DFT results

Si3GeSn2 [I-4m2] / PET-OMAD-S (machine-learned potential) / volume 24.9 Å³/atom
CuAuBa2 [Amm2, no. 38] / DFT (LDA) / volume 29.9 Å³/atom
PbTi2Sr3O9 [P-3m1, no. 164] / hybrid DFT (HSE06) / volume 12.8 Å³/atom
HfNb4 [C2/m] / DFT (PBEsol) / volume 18.2 Å³/atom